DFT results

r2SCAN+rVV10 gives Sr(NH3)2I2 [C2/m] a distance to the next valence band of 0.20 eV.
r2SCAN+rVV10 predicts that TlSO2Cl [P21] has a distance to the next valence band of 0.00 eV.
r²SCAN predicts that BaYInO4 [P21/c] has a distance to the next valence band of 0.10 eV.
r2SCAN+rVV10 gives AsTeAt [P3m1] a distance to the next valence band of 0.36 eV.
r²SCAN gives AcAg2BS4 [I222] a distance to the next valence band of 1.66 eV.
r²SCAN gives SrZnBiH [P3m1] a distance to the next valence band of 0.00 eV.
r²SCAN predicts that Li3Mg2AuO6 [C2/m] has a distance to the next valence band of 0.17 eV.
r²SCAN predicts that BaNdInO4 [P21/c] has a distance to the next valence band of 0.00 eV.
r2SCAN+rVV10 predicts that C6H11NO2 [P-1] has a distance to the next valence band of 0.01 eV.
r2SCAN+U predicts that BiCu3Co4O12 [Im-3] has a distance to the next valence band of 0.26 eV.
r²SCAN gives ZnInON [Pmc21] a distance to the next valence band of 0.03 eV.
r2SCAN+rVV10 gives C8H12B2N4O5 [P21212] a distance to the next valence band of 0.00 eV.
r2SCAN+rVV10 gives InPSe2S2 [C2] a distance to the next valence band of 0.59 eV.
r2SCAN+U gives Cs2NaCoO4 [P21/m] a distance to the next valence band of 0.00 eV.
r²SCAN predicts that SrZrGeO5 [C2/c] has a distance to the next valence band of 0.09 eV.
r²SCAN predicts that KTaP2O6(P2O7) [P212121] has a distance to the next valence band of 0.00 eV.
r2SCAN+rVV10 gives Rb2NaGeBr5 [Cmc21] a distance to the next valence band of 0.30 eV.
r²SCAN gives B-Ta2O5 [C2/c] a distance to the next valence band of 0.20 eV.
r2SCAN+rVV10 predicts that K3Tl4InBr8 [R-3m] has a distance to the next valence band of 1.69 eV.
r²SCAN gives CaYIO6 [P-31c] a distance to the next valence band of 0.00 eV.
r²SCAN predicts that BaSb2O6 [Fddd] has a distance to the next valence band of 0.00 eV.
r2SCAN+rVV10 predicts that Ag2HfTe3 [C2/m] has a distance to the next valence band of 0.02 eV.
r2SCAN+rVV10 gives Ba2H2Se [P-3m1] a distance to the next valence band of 0.33 eV.
r²SCAN predicts that Cs2UO2F4 [C2/m] has a distance to the next valence band of 0.85 eV.